Simulation summary

α-cristobalite SiO$_{2}$(101) surface with 4.9 single silanols/nm², etch step (*O)3Si(OH) + H3PO4(g) → (*O)2Si(OH)(OPO(OH)2) + *OH (H3PO4 breaking the Si-O back bond), 1.63 nm² surface cell
functional: r²SCAN+rVV10
length of the newly formed Si–O bond in the product: 1.66 angstrom
length of the newly formed O–H bond in the product: 0.98 angstrom

hydrogen-passivated Si(100)-2×1 surface with one hydrogen atom on each dimer atom, etch step (*Si)2(*SiH)SiCl + H2O(g) → (*Si)2SiCl(OH) + *SiH2 (H2O breaking the Si-Si dimer bond), 1.18 nm² surface cell
functional: r²SCAN+rVV10
length of the newly formed Si–O bond in the product: 1.65 angstrom
length of the newly formed Si–H bond in the product: 1.48 angstrom